{"formula": "CdMnSc₂C", "sg": "P4/mmm", "case": "lattice parameters set to Sc₂MnAuC values", "xc": "DFT (PBEsol)", "average nearest-neighbor distance [Å]": 2.226, "mean Cd-site bond distance (CN = 12) [Å]": 3.011}